We ran r2SCAN+rVV10 on the band of the bend of OH bonded to Al and Si (one mode per cell) at the reacting site after the step O-SiMe3* + AlMe2(OiPr) → O-AlMe(OiPr)* + SiMe4 (earlier: SiMe3(NMe2) binds at O-H and loses NMe2 as HNMe2) on low-cristobalite SiO₂(101) (single-silanol coverage: 4.9 nm⁻²) (lateral cell size 1.6 nm²) (remark: such values missed their lab check in r2SCAN+rVV10; the product may have lower forms) and found that its ω_harm is 1129 cm⁻¹.